DFT results

At the r2SCAN + T-matrix and Boltzmann transport level, Y on a lattice site in cubic diamond (carbon) (q = +1, without phonon-carrier scattering) (remark: this method missed its lab check on dopants that give free carriers; rough, as it's largely extrapolated to long waves; rough, as its electronic state depends on the k-points; rough, as a distortion around the defect is nearly unstable; its structure depends on the supercell's size) shows a phononic thermal conductivity at 300 K with 1 × 10²¹ defects per cubic centimetre of 73.1 W/m·K.
At the PBEsol (partly with r2SCAN force constants) + T-matrix and Boltzmann transport level, an interstitial Cl atom in boron nitride [F4̄3m] (N_defect = 1e20 cm^-3, charge state +1, free-carrier scattering omitted) (remark: the same calculation in r2SCAN missed its lab check on dopants that give free carriers; the defect's scattering is probably a little low; may not be converged in the phonon mesh; from a small supercell, whose images affect the defect strongly; rough, as an atom is too loosely held to be harmonic; rough, as its distortion may be an artifact of one k-point) shows a lattice thermal conductivity κ_L at 300 K with the defect modeled as a massless force-constant perturbation of 262 W/m·K.
According to HSE06 (partly with r2SCAN force constants) + T-matrix and Boltzmann transport, S on As's site in cubic BAs [F-43m] (neutral, 1 unpaired electron, 1e20 defects/cm³) (remark: the same calculation in r2SCAN missed its lab check; leaves out scattering by the defect's spin or reorientation; from a small supercell, whose images affect the defect strongly; the force constants are rough) has a κ_lat at 300 K with boundary scattering (L = 20 nm) of 19.7 W/m·K, a κ_lat at 300 K with boundary scattering (L = 100 nm) of 53.5 W/m·K and a κ_lat at 300 K with boundary scattering (L = 1000 nm) of 104 W/m·K.
According to HSE06 (partly with r2SCAN force constants) + T-matrix and Boltzmann transport, an interstitial Cu atom in sapphire (alumina) (charge state +2, 1 unpaired electron, free-carrier scattering neglected, directionally averaged) (remark: the same calculation in r2SCAN missed its lab check on dopants that give free carriers; the defect's scattering is probably a little low; leaves out scattering by the defect's spin or reorientation) has a κ_L at 300 K with 1 × 10¹⁷ defects/cm³ of 37.3 W/m·K, a phononic thermal conductivity at 300 K with 1 × 10¹⁸ defects per cubic centimeter of 37.1 W/m·K, a κ_L at 300 K with 1 × 10¹⁹ defects/cm³ of 35.5 W/m·K, a lattice heat conductivity for 1 × 10²⁰ defects per cubic centimetre at 300 K of 26.4 W/m·K and a phononic thermal conductivity at 300 K with 1 × 10²¹ defects per cubic centimetre of 12.5 W/m·K.
According to HSE06 (partly with r2SCAN force constants) + T-matrix and Boltzmann transport, an Er atom occupying an In lattice site in bixbyite indium oxide [Ia3̄] (In site with C2 symmetry, charge state +2, free-carrier scattering neglected, defect concentration 1 × 10²⁰ cm⁻³) (remark: the same calculation in r2SCAN missed its lab check on dopants that give free carriers; the defect's scattering is probably a little low) has a κ_lat at 300 K with the defect modeled as a pure force-constant perturbation of 11.1 W/m·K.
At the PBEsol (partly with r2SCAN force constants) + T-matrix and Boltzmann transport level, a K atom occupying a Si lattice site in 4H-silicon carbide (1×10²⁰ defects per cm³ on Si k sites of the 4H polytype, +1 charge state, 2 unpaired electrons each, excluding scattering by free carriers, orientationally averaged) (remark: the same calculation in r2SCAN missed its lab check on dopants that give free carriers; leaves out scattering by the defect's spin or reorientation; from a small supercell, whose images affect the defect strongly) shows a lattice thermal conductivity at 300 K with defect scattering from the mass difference only of 376 W/m·K.
At the r2SCAN + T-matrix and Boltzmann transport level, an interstitial Fe atom in beta-silicon nitride [P6₃/m] (q = +2, S = 4/2, n_def = 1×10²⁰ cm⁻³, without phonon–carrier scattering, orientational average) (remark: this method missed its lab check on dopants that give free carriers; the defect's scattering is probably a little low; leaves out scattering by the defect's spin or reorientation; this method makes the pure crystal's conductivity far too high; rough, as an atom is too loosely held to be harmonic) shows a κ_lat at 300 K with boundary scattering (L = 20 nm) of 22.2 W/m·K, a κ_lat at 300 K with boundary scattering (L = 100 nm) of 51.5 W/m·K and a κ_lat at 300 K with boundary scattering (L = 1000 nm) of 94.5 W/m·K.
At the PBEsol (partly with r2SCAN force constants) + T-matrix and Boltzmann transport level, an interstitial Mg atom in baddeleyite-type hafnium oxide (+2 charge state, 1 × 10²⁰ defects per cm³, excluding scattering by free carriers, isotropic average) (remark: the same calculation in r2SCAN missed its lab check on dopants that give free carriers; the defect's scattering is probably a little low; the host's anharmonic force constants fit less well than usual) shows a κ_lat at 300 K with boundary scattering (L = 20 nm) of 4.53 W/m·K, a κ_lat at 300 K with boundary scattering (L = 100 nm) of 6.81 W/m·K and a κ_lat at 300 K with boundary scattering (L = 1000 nm) of 9.45 W/m·K.